DFT results

Task: estimate the PBEsol result for the (10-10) surface of YGa3Al2 (space group P-3m1) (15.7 Å film).
Answer: work function 4.22 eV

Task: estimate the r²SCAN result for ZrTi3Co2Ge2 (space group Pm).
Answer: volume per atom 15.5 Å³/atom